Calculated properties

We ran AM05 on PbCoFe2 [F-43m, No. 216] and found that its calculated bandgap is 0.0 eV.